DFT results

| compound | symmetry | system | theory | result |
|---|---|---|---|---|
| ordered Ga0.75Al0.25P0.5As0.5 | Cm | (010) surface, 4.0 Å thin film | MS2 | ionization potential 5.8 eV |
| GdRuPdSi2 | I-4m2 | (100) surface, 8.2 Å thin film | PBE | magnetic moment 1.4 μB/atom |